First-principles data

compound	space group	system	theory	remark	result
B2 PdCu	-	-1% uniaxial strain parallel to [110]	r²SCAN	-	average Fermi velocity 4.212 10⁵ m/s; directionally averaged bare plasma frequency 5.980 eV; ρ0λ averaged over transport directions 9.967 10⁻¹⁶ Ω m²; E_strain 0.536 meV/atom; uniaxial stress (+ tensile, − compressive) -1.239 GPa
hexagonal ordered Hf0.5Zr0.5N	P-6m2, #187	-	r²SCAN	doubtful	average Fermi velocity 4.709 10⁵ m/s
cubic LuPd3	Pm-3m, #221	-	r²SCAN	-	average Fermi velocity 4.688 10⁵ m/s; directionally averaged bare plasma frequency 4.973 eV; ρ0λ averaged over transport directions 12.97 10⁻¹⁶ Ω m²
orthorhombic SrSi (strontium monosilicide)	Cmcm, #63	-	PBEsol	doubtful	average Fermi velocity 3.596 10⁵ m/s
hexagonal LiIr	P-6m2, #187	-	LDA	doubtful	average Fermi velocity 5.140 10⁵ m/s
trigonal NiAl2	P-3m1, #164	-	LDA	doubtful	average Fermi velocity 5.924 10⁵ m/s
L12 YIn3	-	-4.5% biaxial strain in (001), no Poisson relaxation	PBE	doubtful	average Fermi velocity 6.743 10⁵ m/s
hcp lanthanum metal	P6_3/mmc, #194	-1.5% (10-10) biaxial strain	PBE	doubtful	average Fermi velocity 2.914 10⁵ m/s